Calculated properties

* Si-I, N(i)–N(i) complex, charge 0, C2h symmetry, local vibrational mode: the 2nd highest of 8, shared by the defect's N and N: PBEsol at r2SCAN's lattice harmonic wavenumber (64-site cell, one k-point) 957 cm-1